First-principles data

crystal & symmetry & functional & remark & formation energy [eV/atom] & measured \\
\hline
WS2 & Pmn21 & LDA & doubtful: it includes the strain energy of another functional's geometry & -0.8 & WS2 (C7, P63/mmc): formation enthalpy = -259.4 kJ/mol (298.15 K) \\